Formula; Case; Theory; Remark; Result
H-covered Si(111) with one adatom bound to each topmost Si; "etch step (*Si)Si(OH)3 + H2O(g) + NH3(g) → *SiH + NH3(g) + Si(OH)4(g) (H2O breaking the last Si-Si back bond, with NH3 as the proton's relay; once the site has reacted with 2 H2O), computational cell spanning 1.15 nm² in the surface plane"; r²SCAN+rVV10; -; "zero-point contribution to the activation barrier measured from the adsorbed reactant 0.07 eV; vibrational zero-point correction to the saddle-point energy relative to the infinitely separated reactants 0.25 eV; zero-point energy correction to the co-adsorption energy of the two reactant molecules 0.17 eV"
α-quartz SiO2(0001) with 9.7 Q2 silanols (OH groups) per nm²; etch step (*O)2SiF(OH) + HF(g) + HF(g) → (*O)SiF2(OH) + *OH + HF(g) (HF breaking the Si-O back bond, with a second HF as the proton's relay), simulation cell with a 1.44 nm² cross-section parallel to the surface; r²SCAN+rVV10; the saddle may be that of another motion; "zero-point energy contribution to the activation energy from the adsorbed state 0.00 eV; change in zero-point energy from the separated reactants to the transition state 0.17 eV"